Calculated properties

HSE06 on r2SCAN geometries predicts that an O atom (bonded to 1 In, 2 Ga and 1 Zn; 2.84 Å from the defect) at an O vacancy (charge +2; the missing O was bonded to 3 In; nearest metals In at 2.3 Å, In at 2.6 Å, In at 2.7 Å, Ga at 2.8 Å and Ga at 3.1 Å) in amorphous InGaZnO4 (cooled at 3 K/ps) (remark: such values missed their lab check; a learned potential made the glass) has a ¹⁷O quadrupolar coupling constant C_Q of -1.68 MHz.